monoclinic ZrO₂(1̄11) hydroxylated to 4.5 bridged OH groups/nm², Mo atom (bonded to O and 4 Cl, and to 2 O of the surface) of intact adsorbed MoOCl4, θ = 0.75 nm⁻² | r2SCAN ΔSCF on r2SCAN+rVV10 geometries (remark: not checked against measurements; a bond of the surface opens; less sure for a transition metal in a compound) | Mo 3d5/2 initial-state CLS relative to the Mo bonded to O and 4 Cl in the free MoOCl₄ molecule -0.96 eV